| formula | case | theory | remark | result |
|---|---|---|---|---|
| Al | He_i migration, path: the lowest for long-range travel | PBEsol | a rival form or path lies close; this method missed its lab check | migration volume (positive if pressure raises the barrier) 2.5 Å³; slope of the migration barrier with tensile biaxial strain in the (111) plane (minimum over orientations) -65 meV/%; slope of the migration barrier with tensile biaxial strain in the (111) plane (maximum over orientations) 2 meV/%; slope of the migration barrier with tensile strain under uniaxial stress along [100] -4 meV/% |
| non-crystalline Al2O3 with 7.2 surface OH groups per square nanometer | reaction MoCl5 → MoCl4* + Cl* at a full inhibitor layer of hexafluoroacetylacetone (enol) (bound by Hhfac + OH* → C5HO2F6* + H2O; 2.7 per nm²), 1.11 nm² slab cell, gas phase at 10 Pa | transition-state theory on rev-vdW-DF2//r2SCAN+rVV10 | not checked against measurements; an unconfirmed saddle; one patch of a glass that a learned potential made; the slab has a lower form; with estimated vibrations | Arrhenius activation energy of the reaction from the adsorbed state (400 °C) 2.14 eV; log10 of the rate constant of the reaction from the adsorbed state in s⁻¹ (400 °C) -5.7; log10 of the forward rate per site in s⁻¹, ignoring the reverse reaction (400 °C) -16.2 |
| amorphous InGaZnO4 (cooled at 3 K/ps) | H atom (neighbours In at 1.77 Å (which has 3 O), Ga at 1.94 Å (4 O); nearest O at 2.30 and 2.65 Å) at an O vacancy holding one H (charge 0; as H on metal; the missing O was bonded to 3 In; nearest metals In at 2.1 Å, In at 2.1 Å, In at 2.2 Å, Zn at 2.9 Å and Ga at 3.5 Å) | LAK on r2SCAN geometries | a learned potential made the glass; it may ionize in a larger cell; this form is never the stable one in HSE06 | net s spin on the atom (in its PAW sphere) 0.027 electrons |
| HCN/Ni(111) | - | r2SCAN+rVV10//rev-vdW-DF2 | the same calculation in rev-vdW-DF2 missed its lab check on binding energies | harmonic free energy of adsorption at 10 Pa (200 °C) -0.69 eV; harmonic free energy of adsorption at 10 Pa (300 °C) -0.44 eV; harmonic free energy of adsorption at 10 Pa (400 °C) -0.19 eV |